Simulation summary

La doping on the Hf site in an amorphous HfO₂ capacitor stack with Ru(0001) electrodes on both sides, in amorphous HfO₂, 5.4 Å from the outermost electrode layer at interface 1, site with 8 O nearest neighbours, areal density 10.5×10¹³ cm⁻² by LAK (remark: one site in one model) -> equilibrium defect charge state at the electrode's Fermi level -1 e, number of electrons transferred from the defect to the electrode (Bader) -0.44, lanthanum Bader charge 2.16 e
amorphous In-Ga-Zn oxide (In:Ga:Zn = 3:2:1), 102 O atoms, defect-free, quenched sample 3 by r²SCAN (remark: not checked against measurements; a learned potential made the glass) -> standard deviation of the initial-state O 1s core-level shift across atoms 0.31 eV, lowest initial-state O 1s core-level shift (CLS) with respect to the mean binding energy -0.72 eV, maximum initial-state O 1s CLS (site BE minus the atoms' mean BE) 0.74 eV
α-cristobalite SiO2(101) with 4.9 single silanols per nm², band of the Si-O stretch of OH bonded to Si (mixed with the motion of the slab's own bonds; bend of OH bonded to Si; 5 modes per cell) at the reacting site before the step O-Ru(C5H5)* + HCOOH → O-Ru(O2CH)* + CpH (earlier: RuCp2 binds at O-H and loses Cp as CpH), 1.6 nm² cell by r2SCAN+rVV10 (remark: such values missed their lab check in r2SCAN+rVV10) -> lowest harmonic frequency in the band 892 cm-1, highest harmonic normal-mode frequency within the band 954 cm-1, harmonic wavenumber for polarization perpendicular to the surface 925 cm-1, harmonic IR band position for light polarized parallel to the surface 916 cm-1
β-Si₃N₄(0001) surface terminated with 6.0 NH₂ and 6.0 NH per nm², gain peak (mostly the C-H stretch of CH bonded to two C and Ru) in the infrared difference spectrum (after less before, reacting groups only, field normal to the surface, 20 cm-1 line width) of the step Ru(chd)(CO)3 → Ru(chd)(CO)2* + CO (chd = 1,3-cyclohexadiene), A_cell = 1.5 nm² by r2SCAN+rVV10 (remark: not checked against measurements; the product may have lower forms) -> IR intensity gained per cell (single-line equivalent at equal height) 18 km/mol
CHNH₂* dissociating to NH₂* + CH* on Al/Cu-terminated η2 CuAl(001) in the b < c < a axis convention by rev-vdW-DF2 (remark: this method missed its lab check) -> energy barrier for the surface reaction from the adsorbed initial state 1.02 eV
wurtzite GaN (P63mc), Ru on Ga's site, charge 0, spin 1/2, about Cs symmetry, nucleus: Ru with 4 N at 2.00 to 2.04 Å, part of the defect and with the most spin by HSE (remark: not checked against measurements) -> CQ(¹⁰¹Ru) -166 MHz, asymmetry parameter η 0.71
polar Pca2₁ phase of HfO₂ with 12.5 cat.% Ce, in-plane lattice fixed to the polar phase's (001) plane at -2% biaxial strain, most stable orientation of this phase, one Hf₂₈Ce₄O₆₄ special quasirandom structure by GGA-PBEsol (remark: not checked against measurements) -> energy relative to the polar orthorhombic Pca2_1 film -23.7 meV per formula unit
HCHO adsorbed on Mo(110) with an O precoverage of 10.7 nm⁻², lateral cell area: 1.12 nm² by rev-vdW-DF2 (remark: the layer has a lower arrangement that the search missed) -> shortest C–Mo bond length between adsorbate and surface 2.43 Å, shortest O–Mo bond length between adsorbate and surface 2.07 Å, d_max(C-H) within the adsorbate 1.12 Å, d_C–O of the adsorbed species 1.42 Å
Ge4Se3S (P-1), Zn on Ge's site, an ordered alloy, on the 2i site with 1 S + 2 Se neighbours at a mean 2.53 Å, in the growth that favours it most, with chemical potentials relative to the elements of -1.35 eV for Zn and 0 eV for Ge by r2SCAN+rVV10 with HSE06 band edges (remark: not checked against measurements) -> energy of formation for net charge 0 with the electron chemical potential at the VBM 0.92 eV, energy of formation for net charge -1 with the electron chemical potential at the VBM 2.50 eV, energy of formation for net charge -2 with the electron chemical potential at the VBM 3.27 eV, formation energy with the Fermi level at midgap 0.92 eV
third transition state in the aqueous cleavage of the Ti-O bond of Ti(OH)3-OSi(OH)3 (a cluster model of a silicate of Ti) by HF2⁻, 3 further explicit waters, etchant at 1 mol/L, a path on which the metal first binds the new group; at this point: H transfer by ωB97M-V/SMD//B3LYP-D4 -> WBI of the Ti–O bond to the leaving group 0.38, intrinsic atomic orbital partial charge on the central titanium atom 1.49 e, partial charge on the leaving oxygen from intrinsic atomic orbital analysis -0.94 e
InGaZnO4 (R3m) with Nb on 4% of the Ga sites (4.9×10²⁰ cm⁻³), crystal with Ga and Zn in separate layers, periodic array of neutral dopants, at the undoped r2SCAN lattice, site symmetry m, no spin-orbit coupling by LAK on r2SCAN geometries (remark: not checked against measurements) -> number of conduction-band electrons per donor 2
amorphous Ga-Zn-O with Ga:Zn = 1:1, O atom (bonded to 2 Ga and 1 Zn at 1.82 to 2.05 Å), pristine, quenched model 5 by LAK on r2SCAN geometries (remark: such values missed their lab check; a learned potential made the glass) -> C_Q (e²qQ/h) of ¹⁷O 5.04 MHz
gaseous SbMe(NEt2), name: (diethylamido)(methyl)antimony by ωB97M-V//ωB97X-D3(BJ) (remark: not checked against measurements) -> EA_adiab 0.97 eV
bare Si0.5Ge0.5(100), with buckled dimers (p(2×2)), F atom (in F5W; bonded to W; F-W 1.86 Å) of reacted WF6 (split into F5W (on Ge and Si) and F (on Si)), coverage 0.82 per nm² by r2SCAN+rVV10 (remark: one random arrangement of the alloy; other products may be lower) -> height z (z = 0 at the top heavy atom of the adsorbate-free surface) 3.0 Å
RuAl (Pm-3m), V migration by the vacancy mechanism, starting from V on Ru's site and a vacancy of Ru, whose lowest pair has V moved to Al's site by r²SCAN (remark: not checked against measurements; an upper bound; activation energies built on it missed their lab check) -> migration energy for three-dimensional diffusion 2.16 eV, E_saddle,max (solute hops) − E_min (solute–vacancy pair) 2.07 eV
AlN(0001) with 3/4 ML of F (1 ML = one per top-layer Al atom), surface Al atom (bonded to 3 N, and to C of the adsorbate; 1.6 Å below the adsorbate-free surface's top heavy atom) beside reacted InMe3 (split into C2H6In (on Al and F) and CH3 (on Al)), coverage 1.00 × 10¹⁴ cm⁻² by r2SCAN on r2SCAN+rVV10 geometries (remark: the slab has an unscreened polarization field; other products may be lower) -> Bader charge on Al in the ground state 2.35 e, q_Bader(Al) with the core hole (hole charge included) 2.54 e